DFT results

Calculations on holes in parkerite-type Pd3Bi2Se2 with HSE06+SOC yield a thermoelectric power at 300 K and a carrier density of 1e+18 cm⁻³ of -5 μV K⁻¹, a thermoelectric power at 300 K and a carrier density of 1e+19 cm⁻³ of -5 μV K⁻¹, a thermoelectric power at 300 K and a carrier density of 1e+20 cm⁻³ of -5 μV K⁻¹ and a thermoelectric power at 300 K and a carrier density of 1e+21 cm⁻³ of -8 μV K⁻¹.